Computed values

compound	case	theory	remark	result
InGaZnO$_4$ (amorphous, 6.9 surface OH per nm²)	surface Ga atom (bonded to 4 O; 2.1 Å below the adsorbate-free surface's top heavy atom) beside reacted GaMe3 (split into C2H6Ga (on O) and CH3 (on Ga)), coverage 0.86 per nm²	r²SCAN ΔSCF on r²SCAN+rVV10 geometries	its lab check passed, but had no case like this; one small patch, and a learned potential made the glass; the surface is metastable, as it has a lower form; its calibration, in a metal, may not carry over; other products may be lower	Ga 2p3/2 XPS peak position on a binding-energy scale zeroed at the adsorbate-free surface's vacuum level and calibrated with one measured line 1122.35 eV
bare GaAs(110)	surface Ga atom (bonded to 3 As, and to O of the adsorbate; 0.5 Å below the adsorbate-free surface's top heavy atom; one of 2 alike) beside the adsorbed product of the step MoO2Cl2 → MoO2Cl* + Cl*, coverage 0.74 per nm²	PBEsol ΔSCF on r²SCAN+rVV10 geometries	its lab check passed, but had no case like this; its calibration, in a metal, may not carry over; the product may have lower forms	Ga 2p3/2 XPS peak position on a binding-energy scale zeroed at the adsorbate-free surface's vacuum level and calibrated with one measured line 1121.71 eV
clean Cu(111) surface	Ga atom (bonded to 3 C, and to 3 Cu of the surface) of intact adsorbed GaEt3, coverage 1.14 per nm²	r²SCAN ΔSCF on r²SCAN+rVV10 geometries	its lab check passed, but had no case like this; its calibration, in a metal, may not carry over	Ga 2p3/2 core-level binding energy (CLBE, Fermi-level reference, aligned to one measured peak) 1115.54 eV